First-principles data

crystal  space group  system  theory  remark  result
gaseous RhF(CO)2  -  name: dicarbonylfluororhodium  ωB97M-V//ωB97X-D3(BJ)  -  Rh 4d component of the MO hosting the attached electron after geometry relaxation of the anion 43 %; C 2p component of the MO hosting the attached electron after geometry relaxation of the anion 20 %; C 2s component of the MO hosting the attached electron after geometry relaxation of the anion 15 %; O 2p component of the MO hosting the attached electron after geometry relaxation of the anion 8 %; F 2p component of the MO hosting the attached electron after geometry relaxation of the anion 6 %; excess-electron MO fraction outside the free atoms' occupied AO shells (optimized anion) 7 %
gas-phase dissociative attachment (e + MgI(OH) → OH⁻ + MgI)  -  -  B2GP-PLYP-D3(BJ)//ωB97X-D3(BJ)  not checked against measurements  thermochemical onset at 0 K 2.80 eV
Si(100)-(2×1), with one Cl on each dimer atom  -  etch step (*Si)2(*SiCl)SiCl → the surface without it + SiCl2(g) (SiCl2 leaving, with its neighbour's Cl), 1.18 nm² cell  r2SCAN+rVV10  this method missed its lab check on desorption; for the first to leave a perfect terrace; other bonds change too  net reaction energy after product desorption 5.61 eV; energy of the desorbed gaseous product relative to its adsorbed state 0.60 eV
Ta2N  P-31m  F migration by the interstitial mechanism  RPBE on rescaled r2SCAN geometries  not checked against measurements; reaching this path from the most stable site may cost more  diffusion barrier in the (001) plane without zero-point correction 0.79 eV; diffusion barrier in the (001) plane with r2SCAN zero-point correction 0.74 eV
a 5-layer stack of WS2 in AbA BcB AbA BaB AcA stacking  -  sites lettered from the bottom, anions in capitals  rev-vdW-DF2 with spin-orbit coupling  not checked against measurements  E_CBM at wave vector 0.53 × ΓK w.r.t. the vacuum above the top surface -4.410 eV; share of the CBM partial charge density in layer 1 from the bottom 15 %; share of the CBM partial charge density in layer 2 from the bottom 26 %; share of the CBM partial charge density in layer 3 from the bottom 45 %; share of the CBM partial charge density in layer 4 from the bottom 12 %; share of the CBM partial charge density in layer 5 from the bottom 2 %
4H-silicon carbide  P63mc  W substitutional on Si, 4H polytype, charge 0, spin 1, on the quasi-cubic site of Si, about C3v symmetry, nucleus: Si with 4 C at 1.87 to 1.89 Å, 3.13 Å from the atom with the most spin, mean of 6 alike  DD-PBE0 on HSE06 geometries  -  Voronoi spin population of the atom 0.022 electrons
SiH4 on O-precovered Mo(110) (10.7 O/nm²)  -  slab cell with a surface area of 1.12 nm²  RPBE//rev-vdW-DF2  the same calculation in rev-vdW-DF2 missed its lab check on clean surfaces; an adsorbed state may be short-lived; it may split as it lands; the layer has a lower arrangement that the search missed; it binds differently on the clean surface  E_ads − E_ads(clean surface), positive if weaker 1.72 eV
cobalt disilicide (CoSi2)  Fm-3m  Sn substitutional on Co  r²SCAN  not checked against measurements  formation energy above that of the most favorable Sn site, at the Co-rich extreme where the formation energy of a native defect falls to zero 1.84 eV; formation energy above that of the most favorable Sn site, at the Si-rich extreme where the formation energy of a native defect falls to zero 0.44 eV; ΔE_f relative to the most stable Sn site (midpoint chemical potentials) 1.14 eV